DFT results

formula  case  theory  remark  average phonon-defect scattering rate at 2 THz due to force-constant changes only [ns⁻¹]  average phonon-defect scattering rate at 3 THz due to force-constant changes only [ns⁻¹]  average phonon-defect scattering rate at 4 THz due to force-constant changes only [ns⁻¹]  average phonon-defect scattering rate at 6 THz due to force-constant changes only [ns⁻¹]  average phonon-defect scattering rate at 8 THz due to force-constant changes only [ns⁻¹]  average phonon-defect scattering rate at 12 THz due to force-constant changes only [ns⁻¹]
3C-silicon carbide  Ir substitutional on Si (Ir_Si), q = +1, n_def = 1 × 10²⁰ cm⁻³, no scattering by free carriers  PBEsol (partly with r2SCAN force constants) + T-matrix and Boltzmann transport  the same calculation in r2SCAN missed its lab check on dopants that give free carriers; the defect's scattering is probably a little low; from a small supercell, whose images affect the defect strongly  0.037  0.22  0.85  10  110  51